Calculations on HfVCu2Ge4 (P4mm) with r²SCAN yield a Hf 5d PDOS per atom integrated over occupied states of 3.3, a centre of gravity of the occupied Hf 5d states with respect to the Fermi energy of -2.80 eV, a V 3d PDOS per atom integrated over occupied states of 4.1, a centre of gravity of the occupied V 3d states with respect to the Fermi energy of -1.82 eV, a Cu 3d PDOS per atom integrated over occupied states of 9.7 and a centre of gravity of the occupied Cu 3d states with respect to the Fermi energy of -3.62 eV.

With HSE, we obtain for Cs2VSeS2 (C2/m) a computed smallest direct gap of 2.17 eV and a computed band gap with SOC of 2.04 eV.

With r²SCAN, we obtain for Ta3W2Cr (Cmmm) an E_form of -0.01 eV atom⁻¹.

With r²SCAN, we obtain for ScTaAl4 (F-43m) an interband imaginary permittivity ε″ at 3 eV of 19 and an interband imaginary permittivity ε″ at 5 eV of 12.

Calculations on Cr3P (I-4) with r²SCAN yield a bulk modulus B of 109 GPa.

Calculations on CsSr2NpO5 (Immm) with r²SCAN yield an atomic volume of 18.3 Å³/atom.

With r²SCAN, we obtain for NaHg3F8 (Pm-3m) a Hg magnetic moment of 0.10 μ_B and a F magnetic moment of 0.09 μ_B.

With r2SCAN+rVV10, we obtain for Ba2SiS4 (P21/m) a C44 of 22.7 GPa, a C55 of 23.8 GPa, a C66 of 14.4 GPa, a C15 of -17.1 GPa, a C25 of 0.5 GPa and a C35 of -1.0 GPa.

With r2SCAN+U, we obtain for NaMoSi2O6 (C2/c) an electron effective mass along [10−1] of 1.4 m_e, an electron effective mass m_e* along the b direction of 4.2 m_e and an electron effective mass in a direction tilted 24 degrees from the perpendicular to the ab plane of 20 m_e.

Calculations on LiNpAsO (P4/nmm) with HSE yield a computed bandgap E_g for a single spin orientation of 1.25 eV.

Calculations on Sc13In2 (P-1) with r²SCAN yield a DOS at E_F of 0.96 per eV per atom.

With r2SCAN+rVV10, we obtain for CaLa2In3Te6 (C2/m) a Te 5p projected DOS at the Fermi level (states/eV per Te atom) of 0.32.

Calculations on CsGdCu2P2 (P-3m1) with HSE yield a computed bandgap of 0.00 eV.

Calculations on HgGeF3 (P-1) with r2SCAN+rVV10 yield a NN Ge–F separation of 1.74 Å, a NN Hg–Ge separation of 2.49 Å and a minimum Hg–Hg interatomic distance of 2.90 Å.

With r²SCAN, we obtain for the 193Ir Mössbauer spectrum of LaIrP (P213) an Ir isomer shift relative to Ir metal of 0.68 mm/s.

Calculations on CoTaTe5 (Cmcm) with r2SCAN+rVV10 yield a ħω_p of 2.85 eV, a Fermi velocity v_F (rms) of 4.52 ×10⁵ m/s, a figure of merit ρ_0λ of 28.3 ×10⁻¹⁶ Ω m², a smallest principal plasma frequency of 1.98 eV, a maximum plasma energy ħω_p of 4.01 eV and a product of resistivity and electron mean free path along the most favourable axis of 15.4 ×10⁻¹⁶ Ω m².